Compound; Symmetry; Theory; Remark; Mean electron mass [m_e]
In2ZrN2; R-3m; r2SCAN+D3(BJ); -; 1.17
ordered InSi0.5Ge0.5O3; P31m; WC; -; 0.27
ordered Na0.5Li0.5VS2; P-3m1; LDA (VWN); doubtful; 0.88
Ti3S5O; P31m; HSE06+D3(BJ); -; 1.00
ordered In0.5Al0.5As0.25Sb0.75; P-4m2; DFT-LDA; -; 0.03
ordered CdS0.25Se0.5Te0.25; P-4m2; DFT (PBEsol); -; 0.05
LuInGa2N4; P3m1; DFT (PBEsol); -; 0.14
GeBi4STe6; P-3m1; DFT-LDA; -; 0.19
Cs5AuI4; I4/mmm; TASK; -; 0.65
Cu2HgSiSSe3; Cm; DFT (r2SCAN); -; 0.09
ordered Sr3Al2As2.5P1.5; P1; DFT-LDA; -; 0.59
MgBe3Se3Te; Pmm2; DFT (r2SCAN); -; 0.36
YInO3 (yttrium indium oxide); Pna21; DFT (r2SCAN); -; 0.39
RaSnCl3F3; P1; MVS; -; 0.68
CaMnSe2O8; C2/m; DFT (PBEsol); -; 0.55
Na2Li2SnO4; C2/m; DFT (PBEsol); -; 0.38
ordered Mg0.2Cd0.2Zn0.6O; Imm2; rSCAN; -; 0.21
AlPO2S2; P1; EV93; -; 0.89
Au2CdSiSe3Te; Cm; v2-sregTM; -; 0.47
Li2TlBiBr6; R-3; DFT-LDA; doubtful; 0.55
SrAg2Se2; P-3m1; vdW-DF2; -; 0.07
InGaS2; C2/c; TASK; -; 0.30
GaAlTeS2; Cmc21; r2SCAN+D3(BJ); doubtful; 0.33
KNaTeBr6; P312; DFT-LDA; -; 0.92